First-principles data

* MgAs2O6 (space group C2/m): r²SCAN+D3(BJ) E_form -1.6 eV/atom
* Al3N2As (space group P63mc): r2SCAN E_form -0.9 eV/atom
* B5N4P (space group Imm2): PBEsol E_form -0.8 eV/atom
* Mg2AlNbO6 (space group R3): r2SCAN E_form -3.0 eV/atom
* MgSnP2O8 (space group C2/m): r2SCAN E_form -2.4 eV/atom
* ZrTi2CuO (space group I4/mcm): r2SCAN E_form -1.2 eV/atom
* barium aluminum niobate (space group Fm-3m): HSE06 E_form -3.0 eV/atom
* Ta4CP (space group C2/m): HSE06 E_form -0.5 eV/atom
* Sr2RuHgO6 (space group C2/m): PBEsol E_form -1.6 eV/atom
* TiVP (space group P-62m): LDA (remark: doubtful: it includes the strain energy of another functional's geometry) E_form -1.1 eV/atom
* Ag2HfCl6 (space group R-3): PET-MAD-S 1.6 (machine-learned potential) E_form -1.5 eV/atom
* Bi3AlSe6 (space group R3m): PET-OMAD-S+D3(BJ) (machine-learned potential) E_form -0.5 eV/atom